Calculated properties

Crystal & Space group & Theory & Constant-volume specific heat (Cv, 298 K) [J/(g K)] \\
\hline
Na2CaVO(PO4)2 & Pnma & r2SCAN+U & 0.754 \\
BiLaO2Se & P21/m & r2SCAN meta-GGA & 0.243 \\
olivine-type ScLiSiO4 & - & r2SCAN meta-GGA & 0.834 \\
KInC2O6 & R-3 & r2SCAN meta-GGA & 0.580 \\